| formula | symmetry | case | method | remark | result | experiment |
|---|---|---|---|---|---|---|
| CsCl-type MgAg | - | - | DFT-PBE | doubtful: it includes the strain energy of another functional's geometry | formation energy -0.2 eV/atom | formation enthalpy -37.6 kJ/mol, or -0.195 eV/atom (B2) |
| 4H-SiC | - | substitutional P impurity at the C site (site 2 of 2), -1% biaxial strain in the (0001) plane, 1/16 doping | DFT (LDA) | - | computed widest gap near the Fermi level 0.744 eV; computed gap between filled and empty levels 0.000 eV | undoped SiC (4H, P63mc): band gap 3.26 eV (indirect) |
| Nb3Sn (111) surface | Pm-3m, cubic | 9.6-Å-thick slab | DFT-PBEsol | doubtful: the k-mesh, or the interpolation on it, may be too coarse | density of states within about 0.2 eV of the Fermi level 1.080 states/eV per atom | - |
| graphite (C) | P63/mmc, hexagonal | 2D sheet, 1L nanosheet | rev-vdW-DF2 | - | cleavage energy 0.4 J/m2 | - |